First-principles data

formula & space group & system & functional & remark & result & observed \\
\hline
Mg3Zn4S5Se2 & R3m, rhombohedral & - & MACE-MPA-0 (machine-learned potential) & - & E_form -1.0 eV atom⁻¹ & - \\
Si4GeSn3 & P-43m, cubic & - & GGA-PBEsol & - & Poisson's ratio (Voigt–Reuss–Hill average) 0.241; theoretical Vickers hardness (Hv, empirical model) 6.147 GPa; longitudinal sound speed in the polycrystalline material 5.205 km/s; vt (polycrystal) 3.038 km/s; Debye temperature from elastic constants 341.0 K & - \\
NaCuC2 & P4/mmm & +0.5% uniaxial strain along [100] & r2SCAN+D4 & doubtful & average electronic part of the relative permittivity 4.601; n_avg (long-wavelength limit, mean over directions) 2.145 & - \\
1T-PtSe2 & P-3m1, trigonal & +0.5% axial strain in the [11-20] direction & rVV10 & without LO-TO splitting & highest-frequency Γ mode without LO–TO splitting 206 cm^-1 & - \\
Ti3N (titanium nitride) & P6_322, hexagonal & - & GGA-PBEsol & - & E_form -1.1 eV atom⁻¹ & - \\
intermetallic LiAlSn & F-43m, cubic & at the lattice parameters of LiAlGe & PET-OMAD-S (machine-learned potential) & - & longitudinal sound speed in the polycrystalline material 5.581 km/s; vt (polycrystal) 2.623 km/s; Debye temperature from elastic constants 337.9 K & - \\
intermetallic LaHgHfBi3 & P2_1/m, monoclinic & - & MACE-MPA-0 (machine-learned potential) & - & minimum optical phonon frequency ω_min at the Γ point (imaginary modes negative) 26.55 cm^-1 & - \\
Au2SnGeTe4 & Fmm2 & - & r²SCAN & - & E_form 0.0 eV atom⁻¹ & - \\
intermetallic MgCu4Sn & F-43m, cubic & ε_biax = +2% in the (001) plane & r²SCAN & - & calculated band-gap energy 0.0 eV & - \\
intermetallic TiNbRu3Ga & Amm2, orthorhombic & -3% axial strain in the [001] direction & HSE & - & mean density of states in a window of roughly ±0.2 eV centred on EF 0.106 states/eV per atom; energy difference ΔE with respect to the unstrained lattice 13.70 meV per atom; uniaxial tensile stress (negative in compression) -10.13 GPa & - \\
Hg5S4Se & I4/mmm & - & BEEF-vdW & - & E_form 0.1 eV atom⁻¹ & - \\
Na3Ag3As2 (sodium silver arsenide) & R-3m, rhombohedral & - & MS1 & - & E_form -0.3 eV atom⁻¹ & - \\
intermetallic WMnRuAl & F-43m, cubic & - & LDA & - & mean density of states in a window of roughly ±0.2 eV centred on EF 0.304 states/eV per atom; ⟨vF⟩ 2.911 10⁵ m/s & - \\
intermetallic NbPt6Ga & P4/mmm, tetragonal & - & MACE-MPA-0 (machine-learned potential) & - & minimum optical phonon frequency ω_min at the Γ point (imaginary modes negative) 73.77 cm^-1 & - \\
chalcopyrite CuInS2 & - & ε_biax = +1.5% in the (001) plane & GGA-PBEsol & - & minimum optical phonon frequency ω_min at the Γ point (imaginary modes negative) 72.48 cm^-1; directionally averaged lattice thermal conductivity κL at 300 K 11.23 W m⁻¹ K⁻¹; κL (⊥ c, 300 K) 11.43 W m⁻¹ K⁻¹; c-axis lattice thermal conductivity at 300 K 10.83 W m⁻¹ K⁻¹; average lattice thermal conductivity of the isotopically pure crystal at 300 K 11.29 W m⁻¹ K⁻¹ & unstrained CuInS2 (chalcopyrite, I-42d): thermal conductivity 3.7 W/(m K) \\
intermetallic SrZnHgAl2 & Cmcm, orthorhombic & - & r²SCAN & - & mean interatomic distance between mercury and its 5 nearest neighbouring atoms 2.731 Å & - \\
Al6PAs2Sb3 & P3m1, trigonal & ε_biax = +0.75% in the (0001) plane & r²SCAN & - & lattice parameter a 4.186 Å; lattice parameter c 20.53 Å; ρ 3.773 g/cc; mean nearest-neighbour distance 2.513 Å; shortest bond length from As to its first coordination sphere 2.471 Å; d_max from As to its first coordination shell 2.536 Å & - \\
NaCu4P3 (sodium copper phosphide) & R-3m, rhombohedral & - & LDA & - & mean density of states in a window of roughly ±0.2 eV centred on EF 0.429 states/eV per atom & - \\
BaLaNO & R3m, rhombohedral & +1.5% biaxial (10-10) strain at constant perpendicular cell length & r²SCAN & - & energy difference ΔE with respect to the unstrained lattice 5.675 meV per atom; mean in-plane stress (negative in compression) 2.900 GPa & - \\
intermetallic V2Ag3Zn & P4/mmm, tetragonal & - & PET-OMAD-S (machine-learned potential) & not the ground state & minimum optical phonon frequency ω_min at the Γ point (imaginary modes negative) 67.64 cm^-1 & - \\
Rb2GaScO4 (rubidium gallium scandium oxide) & P2/m, monoclinic & - & LDA & - & average electronic part of the relative permittivity 4.139; n_avg (long-wavelength limit, mean over directions) 2.034 & - \\
AlBP2 & R3m, rhombohedral & P = 4.5 GPa & PBEsol+D3(BJ) & - & cell volume per atom 15 Å³ per atom & - \\
epsilon-Cu3Sn & Pmmn, orthorhombic & shear strain of +4.5% between the [010] and [100] directions & HSE & without LO-TO splitting & highest-frequency Γ mode without LO–TO splitting 209 cm^-1 & - \\
ScVO4 (scandium vanadium oxide) & Cmcm, orthorhombic & - & GGA-PBEsol & - & E_form -2.9 eV atom⁻¹ & - \\